When the second intermediate in the aqueous cleavage of the Si-Si bond of SiH(OH)-SiH2 in the ring SiH(OH)(SiH2)5 (a cluster model of amorphous silicon) by HF2⁻ (3 further explicit waters, etchant at 1 mol/L, associative path; at this point: with the bond broken and a new group on the center) is calculated with B3LYP-D4/C-PCM, the Si-Si bond distance (bond to the leaving group) is 4.285 Å, the silicon–fluorine distance in the new bond is 1.648 Å and the ∠(new bond, bond to LG) is 115 °.
We ran B3LYP-D4/C-PCM on the first saddle point on the aqueous pathway for Si-Si bond cleavage in SiH2(SiH3)-SiH3 (Si cluster model) by HF (6 further explicit waters, etchant at 1 mol/L, associative path; at this point: Si-F forms and 2 H transfers) and found that its Si-Si bond distance (bond to the leaving group) is 2.402 Å, its imag. freq. (abs. value) is 100 cm^-1, its forming Si–F bond distance is 2.155 Å and its angle of the bond being formed to the leaving-group bond is 180 °.
We ran B3LYP-D4/C-PCM on the first transition state in the aqueous cleavage of the Si-Si bond of Si(OH)2-Si on an edge of a ten-atom cage cut from silicon and capped with H, as on a (100) face (a cluster model of silicon) by OH⁻ with N(CH3)4⁺ (3 further explicit waters, etchant at 1 mol/L, its parts already together, associative path; at this point: Si-O forms) and found that its Si-Si bond distance (bond to the leaving group) is 2.363 Å, its imag. freq. (abs. value) is 170 cm^-1, its forming Si–O bond distance is 2.422 Å and its angle of the bond being formed to the leaving-group bond is 80 °.
We ran B3LYP-D4/C-PCM on the second transition state in the aqueous cleavage of the Si-Si bond of Si(OH)3-SiH2CH3 (a cluster model of carbon-doped silicon) by HF (3 further explicit waters, etchant at 1 mol/L, associative path; at this point: Si-Si breaks and 3 H transfers) and found that its Si-Si bond distance (bond to the leaving group) is 3.378 Å and its imag. freq. (abs. value) is 111 cm^-1.
We ran B3LYP-D4/C-PCM on the solvated intermediate in oxidation of the Si-Si bond of cluster SiF3-SiH2OH (Si model) by HO2⁻ in aqueous solution (3 further explicit waters, etchant at 1 mol/L, multistep oxidation; at this point: adduct) and found that its Si-Si bond distance (bond to the leaving group) is 2.361 Å, its silicon–oxygen distance in the new bond is 1.761 Å and its ∠(new bond, bond to LG) is 88 °.
When the intermediate in the aqueous oxidation of the Si-Si bond of SiF3-SiH2PH2 (a cluster model of phosphorus-doped silicon) by peracetic acid (3 further explicit waters, etchant at 1 mol/L, multistep oxidation; at this point: adduct) is calculated with B3LYP-D4/C-PCM, the Si-Si bond distance (bond to the leaving group) is 2.362 Å, the silicon–oxygen distance in the new bond is 1.809 Å and the ∠(new bond, bond to LG) is 85 °.
We ran B3LYP-D4/C-PCM on the second transition state in the aqueous oxidation of the Si-Si bond of Si(OH)3-SiH2BH3⁻ (a cluster model of boron-doped silicon) by HO2⁻ (3 further explicit waters, etchant at 1 mol/L, multistep oxidation; at this point: Si-O forms, Si-Si breaks, O-O breaks and H transfer) (remark: continuum solvation is poor at so high a charge) and found that its Si-Si bond distance (bond to the leaving group) is 2.447 Å and its imag. freq. (abs. value) is 474 cm^-1.
When the first intermediate in the aqueous cleavage of the Si-Si bond of SiF3-Si(SiH3)2GeH3 (a cluster model of SiGe) by F⁻ (3 further explicit waters, etchant at 1 mol/L, associative path; at this point: adduct) is calculated with B3LYP-D4/C-PCM, the Si-Si bond distance (bond to the leaving group) is 2.345 Å.
We ran B3LYP-D4/C-PCM on the second intermediate in the aqueous cleavage of the Si-Si bond of Si(SiH3)2F-SiH3 (a cluster model of silicon) by water (helped by H3PO4) (3 further explicit waters, etchant at 1 mol/L, associative path; at this point: with the bond broken and a new group on the center) and found that its Si-Si bond distance (bond to the leaving group) is 4.246 Å, its silicon–oxygen distance in the new bond is 1.652 Å and its ∠(new bond, bond to LG) is 43 °.